| compound | space group | system | method | remark | result |
|---|---|---|---|---|---|
| amorphous In-Ga-Zn oxide (In:Ga:Zn = 2:2:1) | - | O atom (bonded to 2 Ga and 1 Zn; 3.95 Å from the defect) at interstitial H (charge +1; as a hydroxyl; nearest metals Zn at 2.4 Å, Zn at 2.6 Å, In at 2.7 Å, In at 2.7 Å and In at 2.8 Å) | LAK on r2SCAN geometries | such values missed their lab check; a learned potential made the glass | ¹⁷O C_Q 5.98 MHz |
| N₂H₄* → 2 NH₂* on O-precovered Mo(110) (8.0 O/nm²) | - | cell cross-section 1.12 nm^2 | rev-vdW-DF2 | this method missed its lab check on clean surfaces' barriers; any barrier to entering the layer is left out | ETS − E(gas-phase reactant) -1.19 eV |
| the reaction Al(C2H5)3Cl* + Ti(CH3)Cl2* → Al(C2H5)2Cl* + Ti(C2H5)(CH3)Cl2* on Al-terminated Al3Ti(110) | - | - | rev-vdW-DF2 | this method puts whole depositions too far uphill | energy change of the surface reaction, each species adsorbed on its own -0.60 eV |
| CO on hydroxylated h-La₂O₃(0001) (10.0 OH/nm²) | - | adsorbed as the whole molecule, 0.83 per square nanometre | rev-vdW-DF2//r2SCAN+rVV10 | not checked against measurements; one of several forms of this termination; the surface is metastable, as it has a lower form | adsorption energy, defined as E(adsorbate/surface) − E(surface) − E(free adsorbate) -0.26 eV |
| self-trapped-hole peroxide state (q = +2) in amorphous InGaZnO₄ | - | on atoms within a few Å of an O site at the top of the valence band, originally bonded to Zn at 1.89 Å, Zn at 1.98 Å, Zn at 2.00 Å, Zn at 2.00 Å, Fermi level at the conduction band minimum, against the perfect film | HISS | a learned potential made the glass; not checked against measurements, and a related check on crystals missed; one site in one model | formation energy of the defect in the +2 charge state 4.20 eV |
| an antiparallel bilayer of HfS2 sliding from AbC AcB to AbC BaC stacking | - | under a vertical pressure of 1 GPa, sites lettered from the bottom, anions in capitals | rev-vdW-DF2 | not checked against measurements; sensitive to the choice of valence shells | line energy of a shear domain wall in the Frenkel-Kontorova model 0.798 eV/nm; Frenkel-Kontorova tensile soliton energy 1.240 eV/nm; width of a tensile domain wall in the Frenkel–Kontorova model 6.12 nm |
| the gas-phase reaction Lu(NEt2)3 → LuH(NEt2)2 + EtN=CHMe | - | - | transition-state theory on ωB97M(2)//PBE0-D3(BJ) | not checked against measurements; the saddle lies below the separated products | log10 of the high-pressure-limit unimolecular rate constant k∞ in s⁻¹ at 200 °C 0.7; log10 of the high-pressure-limit unimolecular rate constant k∞ in s⁻¹ at 300 °C 4.2; log10 of the high-pressure-limit unimolecular rate constant k∞ in s⁻¹ at 400 °C 6.3 |
| an isolated pair of neutral Pd and Ba atoms | - | lowest electronic state found | scalar-relativistic r2SCAN | - | energy of the next electron configuration found above the lowest at 0.5 Å separation 0.56 eV; energy of the next electron configuration found above the lowest at 0.7 Å separation 0.07 eV; energy of the next electron configuration found above the lowest at 0.8 Å separation 0.01 eV; energy of the next electron configuration found above the lowest at 0.9 Å separation 0.68 eV; energy of the next electron configuration found above the lowest at 1.3 Å separation 0.92 eV; energy of the next electron configuration found above the lowest at 1.4 Å separation 0.81 eV |
| rutile TiO₂/SiO₂ (001) superlattice | - | 1 and 3 cation planes in turn, stress-free, space group Cmmm, the ideal rutile cell's axes a ≤ b, single domain at 0 K and fixed strain | r2SCAN+rVV10 with PBEsol's Born charges and ε∞ | this method missed its lab check; undoped rutile TiO2 comes out much too soft | avg. static dielectric constant κ 21.7; static dielectric constant perpendicular to the layers 16.1; static κ along the a axis 24.5; static dielectric constant along b 24.5; static εr along c 16.1 |
| clean Ge(100)-p(2×2) surface with asymmetric dimers | - | surface Ge atom (bonded to 3 Ge, and to F of the adsorbate; 0.4 Å below the adsorbate-free surface's top heavy atom) beside reacted XeF2 (split into Xe (with no bond to the surface) and 2 × F (on Ge)), coverage = 0.78/nm2 | PBEsol ΔSCF on r2SCAN+rVV10 geometries | its lab check passed, but had no case like this; a 3p hole stands in for the 3d one; other products may be lower | Ge 3d5/2 XPS peak position on a binding-energy scale zeroed at the adsorbate-free surface's vacuum level and calibrated with one measured line 34.07 eV; Ge 3d5/2 CLS relative to the substrate component 0.25 eV |
| the gas-phase dissociation Ti(C5Me5)(OMe)3 → Ti(C5Me5)(OMe)2 + OCH3 | - | - | r2SCAN-D4//ωB97X-D3(BJ) | not checked against measurements | ΔE_diss(0 K) 3.73 eV |
| uncovered (111) face of copper | - | surface Cu atom (bonded to 9 Cu, and to N of the adsorbate; 0.1 Å above the adsorbate-free surface's top heavy atom) beside intact adsorbed NH3, coverage = 1.14/nm2 | PBEsol ΔSCF on r2SCAN+rVV10 geometries | - | Cu 2p3/2 binding energy (referenced to the Fermi level, calibrated to one measured line) 932.55 eV; Cu 2p3/2 CLS relative to the substrate component -0.27 eV |
| amorphous Al₂O₃ surface with an OH density of 7.2 nm⁻² | - | reaction C5HF6O2* + H2 → Hhfac + H* at a full inhibitor layer of hexafluoroacetylacetone (enol) (bound by Hhfac + OH* → C5HO2F6* + H2O; 2.7 per nm²), 10 Pa gas pressure, 1.11 nm² cell | transition-state theory on rev-vdW-DF2//r2SCAN+rVV10 | r2SCAN+rVV10 missed its lab check on layers' densities and losses; one patch of a glass that a learned potential made; the slab has a lower form | log10 of the back-reaction rate constant in s⁻¹ at 250 °C 12.2; log10 γ (γ = reaction probability per collision) at 250 °C -19.5 |
| ZrN | Fm3̄m, cubic | free-standing (100) nanofilm (thickness 1.83 nm), 8 atomic layers thick, [011] transport at 300 K, states projected onto atom-centered spheres | r2SCAN meta-GGA | - | layer-resolved ballistic conductance fraction (layer 1 from the top, mixed Zr–N plane) 11.5 %; layer-resolved ballistic conductance fraction (layer 2 from the top, mixed Zr–N plane) 14.0 %; layer-resolved ballistic conductance fraction (layer 3 from the top, mixed Zr–N plane) 11.9 %; layer-resolved ballistic conductance fraction (layer 4 from the top, mixed Zr–N plane) 12.6 % |
| clean Si(100)-p(2×2) surface with asymmetric dimers | - | surface Si atom (bonded to 3 Si, and to O of the adsorbate; 0.4 Å below the adsorbate-free surface's top heavy atom) beside intact adsorbed acetic acid, coverage = 0.85/nm2 | HSE06 ΔSCF on r2SCAN+rVV10 geometries | - | Si 2p3/2 XPS peak position on a binding-energy scale zeroed at the adsorbate-free surface's vacuum level and calibrated with one measured line 104.69 eV; Si 2p3/2 CLS relative to the substrate component 0.40 eV |
| the gas-phase dissociative ionization e⁻ + Ni(EtCp)(OH) → Ni(EtCp)⁺ + OH + 2 e⁻ | - | - | ωB97M-V//ωB97X-D3(BJ) | not checked against measurements; a ground state's spin is unsure | minimum energy thermochemically required for the reaction at 0 K 10.70 eV |
| bare (010) surface of NiSi (space group Pnma, b < a and b < c) | - | Mo atom (bonded to O and 4 Cl, and to Si and Ni of the surface) of intact adsorbed MoOCl4, coverage = 0.89/nm2 | PBEsol ΔSCF on r2SCAN+rVV10 geometries | its lab check passed, but had no case like this; the thin slab distorts; the surface is metastable, as it has a lower form; its calibration, in a metal, may not carry over; at best metastable, as a reacted form is lower; less sure for a transition metal in a compound | Mo 3d5/2 binding energy (referenced to the Fermi level, calibrated to one measured line) 228.80 eV |
| EtCpH adsorbed on Si-terminated NiSi2(111) | - | EtCpH: 1-ethylcyclopentadiene | detailed balance with unit sticking on r2SCAN+rVV10//rev-vdW-DF2 | the same calculation in rev-vdW-DF2 missed its lab check on binding energies | log10 k_des (s⁻¹) at 200 °C 2.2; log10 k_des (s⁻¹) at 300 °C 5.1; log10 k_des (s⁻¹) at 400 °C 7.0 |
| W | Im3̄m, cubic | W-site Au at the energy barrier top for 1/2[11̄1] shear on (110) | RPBE on r2SCAN geometries | not checked against measurements; the reference site may not be converged | E_seg at the site nearest the fault plane, negative for binding -1.192 eV |
| elementary step SiF₂CH₃* + * → CH₃* + SiF₂* on tetragonal MoSi₂(112) with Si termination | - | - | harmonic transition-state theory on r2SCAN+rVV10//rev-vdW-DF2 | the same calculation in rev-vdW-DF2 missed its lab check on barriers; only an estimate, as no saddle converged | log10 k_fwd (s⁻¹) at 200 °C 3.9; log10 k_fwd (s⁻¹) at 300 °C 5.3; log10 k_fwd (s⁻¹) at 400 °C 6.3; log10 kb (s⁻¹ per site, unit coverages) at 300 °C 4.3 |
| CH₃NH₂ adsorbed on the Co/Si-terminated CoSi₂(110) surface | - | - | rev-vdW-DF2 | - | d(N_ads–Co_surf), shortest 2.08 angstrom; d_C–H of the adsorbed species 1.10 angstrom; d_C–N of the adsorbed species 1.48 angstrom; d_N–H of the adsorbed species 1.03 angstrom |
| amorphous oxide with a metal composition of In:Ga:Zn = 1:2:1 | - | In atom (bonded to 6 O; 3.46 Å from the defect) at interstitial H (charge +1; as a hydroxyl; nearest metals Zn at 2.5 Å, Zn at 2.5 Å, Zn at 2.5 Å, Ga at 3.2 Å and Ga at 3.2 Å) | HSE06 on r2SCAN geometries | such values missed their lab check, which had only other elements; a learned potential made the glass | ¹¹⁵In quadrupolar coupling constant C_Q -218 MHz |
| W_B defect in a freestanding h-BN monolayer | - | - | r2SCAN+rVV10 | such values missed their lab check | E(2+/+) - E_VBM -1.51 eV; Fermi-level position of the +2/+1 charge-state transition, with the vacuum level as zero -7.55 eV; E(+/0) - E_VBM 0.95 eV; Fermi-level position of the +1/0 charge-state transition, with the vacuum level as zero -5.09 eV; E(0/−) - E_VBM 4.57 eV; Fermi-level position of the 0/-1 charge-state transition, with the vacuum level as zero -1.47 eV |
| RhSi | Pnma, orthorhombic | free-standing [010] NW (diameter 1.06 nm), longitudinal transport at 300 K, one 20-atom Rh₁₀Si₁₀ unit per period | PBEsol + non-self-consistent spin-orbit coupling on rescaled r2SCAN geometries | not checked against measurements; partly reconstructed from the ideal cut | G_ball (ΔEF = -0.2 eV) 5.63 G₀; G_ball (ΔEF = -0.1 eV) 5.84 G₀; G_ball (ΔEF = +0.1 eV) 5.71 G₀; G_ball (ΔEF = +0.2 eV) 5.55 G₀ |
| Cu₂O(100) slab with 5.6 bridge-bonded OH per nm² (native Cu oxide model) | - | reaction O-[C3H9Si]* + MoCl5 → O-MoCl4* + [C3H9Si]Cl at a full inhibitor layer of (dimethylamino)trimethylsilane (bound by SiMe3(NMe2) + H* → SiC3H9* + C2H7N; 2.8 per nm²), 10 Pa gas pressure, 1.43 nm² cell | transition-state theory on optB88-vdW//r2SCAN+rVV10 | not checked against measurements; an unconfirmed saddle; its electronic state is in doubt; the adsorbed precursor is ionized, so this holds only at about one per cell; with estimated vibrations | log₁₀ of the net reaction rate per surface site (s⁻¹) at 250 °C, side reactions ignored -20.1; log₁₀ of the net reaction rate per surface site (s⁻¹) at 400 °C, side reactions ignored -15.6; log₁₀ of the net reaction rate per surface site (s⁻¹) at 550 °C, side reactions ignored -12.6 |
| the gas-phase reaction Al(NMe2) → Al + NMe2 | - | - | ωB97M(2)//PBE0-D3(BJ) | not checked against measurements | bond-breaking enthalpy at 298 K 375.0 kJ/mol |
| SiCl4 adsorbed on Ru(0001), with a full layer of H in fcc hollows | - | coverage 0.99 per nm², intact | r2SCAN+rVV10 | - | sum of the net atomic Bader charges over the adsorbate -0.01 e; adsorption-induced work function change -0.10 eV |
| 2H-stacked MoS₂ (P63/mmc) in which arsenic substitutes for 2.08% of the sulfur atoms (impurity density 7.7×10²⁰ cm⁻³) | - | layered bulk, neutral dopants in a periodic supercell, undoped r2SCAN+rVV10 lattice parameters, without SOC | LAK on r2SCAN+rVV10 geometries | the same calculation in HSE06 missed its lab check | calculated change in Eg with doping (host-like valence edge to host-like conduction edge) -0.064 eV |
| SiH₄/GaSb(110) adsorption system with a bare substrate | - | adsorbed as the whole molecule, 0.63 per square nanometre | RPBE-D3//r2SCAN+rVV10 | the same calculation in r2SCAN+rVV10 missed its lab check | adsorption energy, defined as E(adsorbate/surface) − E(surface) − E(free adsorbate) -0.24 eV |
| N in place of one Al atom 2.1 Å below the Al/Ni-terminated NiAl(110) surface | - | N relaxes off the site | rev-vdW-DF2 | this method missed its lab check on pure metals; metastable, as the impurity lies lower away from the site | ΔE_sub (N from NH₃(g) − 3/2 H₂(g), Al to Al(s)) 3.63 eV; E_seg (vs. equivalent site 4.2 Å deep, negative when this site is preferred) -0.54 eV |
| methylated amorphous SiO₂ as a model for SiOCH, with 2.8 Si–CH₃ nm⁻² and 1.4 OH nm⁻² | - | reaction O-H* + Si(OH)(OtBu)3 → O-Si(OH)(OtBu)2* + tBuOH (Si(OH)(OtBu)3 = tris(tert-butoxy)(hydroxy)silane), 10 Pa gas pressure, 1.45 nm² cell | transition-state theory on HSE06-D3(BJ)//r2SCAN+rVV10 | r2SCAN+rVV10 missed its lab check on sticking probabilities; one patch of a glass that a learned potential made; the slab may have a lower form | log₁₀ of the net reaction rate per surface site (s⁻¹) at 150 °C, side reactions ignored -5.4; log₁₀ of the net reaction rate per surface site (s⁻¹) at 250 °C, side reactions ignored -5.2; log₁₀ of the net reaction rate per surface site (s⁻¹) at 350 °C, side reactions ignored -5.0; log₁₀ of the net reaction rate per surface site (s⁻¹) at 450 °C, side reactions ignored -4.9 |
| amorphous oxide with a metal composition of In:Ga:Zn = 4:1:1 | - | O atom (bonded to 2 In, 1 Ga and 1 Zn; 2.78 Å from the defect) at an O vacancy holding two H (charge 0; as two H on metals; the missing O was bonded to 3 In and 1 Ga; nearest metals In at 2.2 Å, In at 2.2 Å, In at 2.2 Å, Ga at 2.3 Å and In at 3.1 Å) | HSE06 on r2SCAN geometries | such values missed their lab check; a learned potential made the glass | ¹⁷O C_Q -2.98 MHz |